Computed values

Task: estimate the PBEsol result for InGa2N2Sb (I-4m2).
Answer: atomic volume 17.7 Å3/atom